| Compound | Space group | System | Functional | Remark | Result |
|---|---|---|---|---|---|
| monoclinic La2Fe2Al2C | C2/m, #12 | - | DFT (PBEsol) | - | density of states within about 0.2 eV of the Fermi energy 0.735 states/eV per atom; Hill shear modulus 32.51 GPa; E_Hill 85.35 GPa; Poisson's ratio (Voigt–Reuss–Hill average) 0.313; vL (polycrystal) 4.471 km/s; polycrystalline shear wave velocity 2.335 km/s |
| tetragonal SrLaNiO4 | I4mm, #107 | (100) surface plane, 7.6 Å film | DFT (r2SCAN) | - | density of states within about 0.2 eV of the Fermi energy 0.117 states/eV per atom; degree of spin polarisation around EF 92.50 %; largest atomic spin magnetic moment 1.164 μB |
| Cr4N | Fdd2 | (010) surface, 4.6 Å film | DFT (LDA) | doubtful | density of states within about 0.2 eV of the Fermi energy 0.766 states/eV per atom; degree of spin polarisation around EF 5.99 %; largest atomic spin magnetic moment 1.190 μB |
| tetragonal Zr5Se4 | I4/m, #87 | (110) surface plane, 14.6 Å film | r2SCAN+SOC | - | density of states within about 0.2 eV of the Fermi energy 0.531 states/eV per atom |